Calculated properties

| compound | space group | system | theory | result |
|---|---|---|---|---|
| Ru3Ga2Sb2 | C2/m | - | GGA-PBE | average distance from the Ru site to its first coordination shell 2.680 Å |
| RhMnCa3O6 | C2/c | - | PBE+U | maximum spin magnetic moment on a single atom 3.950 Bohr magnetons |
| BiBr3 | P-31m | - | LDA | electron effective mass m* 0.46 m_0 |
| MoLi7 | Fm-3m | - | WC | calculated band gap 0.00 eV |
| AlGaIn2N4 | P3m1 | - | GFN1-xTB (tight binding) | atomic volume 15.0 A^3/atom |
| Sn3S4Se2 | P-3m1 | (0001) plane strained biaxially by -0.75% | PBE+D3(BJ) | a 3.695 Å; c-axis lattice parameter 17.69 Å; crystallographic density Dx 5.098 g/cc; average nearest-neighbor distance 2.612 Å; smallest first-neighbour distance of sulfur 2.589 Å; d_max from S to its first coordination shell 2.592 Å |
| SnKI2Br | Amm2 | at p = 3 GPa | r²SCAN | d_max from Br to its first coordination shell 3.395 Å; ΔV/V -14.11 % |
| RbBr | Pm-3m | under +4.5% shear between [001] and [110] | LDA | average nearest-neighbor distance 3.361 Å; smallest first-neighbour distance of bromine 3.361 Å; d_max from Br to its first coordination shell 3.506 Å |